Computed values

compound, space group, method, result
rhombohedral ScZrSb2, R-3m, r²SCAN+rVV10, formation energy per atom -0.93 eV/atom
BaAg2GeS4, I222, DFT (r2SCAN), electron effective mass along a 0.23 m_0; effective electron mass in the b direction 0.30 m_0; conduction-band effective mass along c 0.45 m_0
trigonal Hf(SeO4)2, P-3m1, r²SCAN+rVV10, formation energy per atom -1.49 eV/atom
tetragonal AgAlSiSe4, I-4, r²SCAN+rVV10, average Bader volume per Ag atom 22.4 Å3; average Bader volume per Al atom 6.4 Å3; average Bader volume per Si atom 8.7 Å3; average Bader volume per Se atom 34.3 Å3
monoclinic Ca3In2P4, C2/c, DFT (r2SCAN), distance between the nearest indium and phosphorus atoms 2.54 Å; distance between the nearest calcium and phosphorus atoms 2.86 Å
Ti6Co2Ir, Immm, DFT (r2SCAN), distance between the nearest titanium and cobalt atoms 2.31 Å; distance between the nearest titanium and iridium atoms 2.56 Å
rhombohedral RbTl2ErBr6, R3, r²SCAN+rVV10, average volume per atom 37.3 Å3/atom
orthorhombic Ti4NbCo3, Pmmm, DFT (r2SCAN), Ti 3d electron count per atom (filled states) 2.9; band center ε_3d − EF of occupied Ti states -1.89 eV; Nb 4d electron count per atom (filled states) 4.7; band center ε_4d − EF of occupied Nb states -1.67 eV; Co 3d electron count per atom (filled states) 7.8; band center ε_3d − EF of occupied Co states -2.35 eV
monoclinic Li4CoCrO6, C2, r²SCAN+U, average electron effective mass 4.30 m_0
trigonal Ti3N2, P-3m1, DFT (r2SCAN), absorptive part of the interband relative permittivity at 3 eV 9.9; absorptive part of the interband relative permittivity at 5 eV 5.8
rhombohedral Fr2LiCr3F12, R-3m, hybrid DFT (HSE06), calculated minimum direct band gap 4.80 eV; calculated fundamental gap including spin–orbit effects 4.78 eV
tetragonal VMn2Rh, P4/mmm, DFT (r2SCAN), rigidity modulus 87.8 GPa; modulus of elasticity in tension 220 GPa; Poisson's ratio 0.25; ρ_calc 7.97 g/cm³; incompressibility K 147 GPa; universal elastic anisotropy (AU) 0.25
rhombohedral YCu2Au4Al, R-3m, DFT (r2SCAN), formation energy per atom -0.40 eV/atom
monoclinic Sr2MnTaO6, C2/m, r²SCAN + SOC, MAE per unit volume 1.18 MJ/m³; MCA energy 0.92 meV per magnetic atom
CsSrBi, P4/nmm, r²SCAN+rVV10, VB1–VB2 splitting 0.00 eV
orthorhombic Sr2AuZn3, Fmmm, DFT (r2SCAN), λ_dip (reflectance) 590 nm; R_min at the reflectivity dip 60 %